formula	space group	functional	remark	formation energy referenced to the I4/mcm phases of SrTiO₃ and BaTiO₃ [meV/atom]
BST50	Fm3̄m	rev-vdW-DF2	doubtful: the cell and its end members may not have kept one structure	8.817